[r2SCAN+D3(BJ)-ATM] WRu2Zn(110) surface in P4/mmm, no. 123, film thickness 6.5 Å: surface energy = 2.80 J/m^2
[r2SCAN+D4] MgAl2B6 in P6/mmm (remark: doubtful: it includes the strain energy of another functional's geometry): enthalpy of formation = -0.16 eV per atom
[PBEsol] Ta3V2C5 in C2/m, B substituting for C (next to 3 Ta and 3 V), 1 in 15: density of states within about 0.4 eV of the Fermi energy = 0.391 states/eV per atom
[PBEsol+D3] MgZn3Se2TeS in Cm: mean atomic volume = 23.7 Å^3/atom
[rev-vdW-DF2] YTa3N6 in P21/m, no. 11, P-for-N substitution (site 1 of 6), with 4.17% phosphorus: calculated max. energy gap near E_F = 0.347 eV, calculated gap between the highest occupied and lowest unoccupied levels = 0.347 eV
[r2SCAN] AgCu in Cmmm, no. 65: mean atomic volume = 14.4 Å^3/atom
[v2-sregTM] YZrSe3(010) surface in P21/m, no. 11, film thickness 5.7 Å: calculated E_gap = 0.00 eV
[r2SCAN] BaFe2Al9 in P6/mmm, no. 191: density of states within about 0.4 eV of the Fermi energy = 0.574 states/eV per atom
[HISS] Ti6N2O in P-31m, no. 162: density of states within about 0.2 eV of the Fermi energy = 0.347 states/eV per atom
[WC] ordered Mg0.5Hg0.5Te0.75Se0.25 in Pm, no. 6: direction-averaged hole mass m_h (harmonic mean) = 0.398 m_e, enthalpy of mixing ΔH_mix from the Pmn21 end members MgHgTe2 and MgHgSe2 = -9.555 meV per atom
[optB88-vdW] Ti2W(110) surface in I4/mmm, no. 139, film thickness 13.5 Å: density of states within about 0.2 eV of the Fermi energy = 1.595 states/eV per atom
[r2SCAN] Y2TaPt9 in P4/mmm, no. 123: lattice parameter along the a axis = 4.050 angstrom, c lattice constant = 12.18 angstrom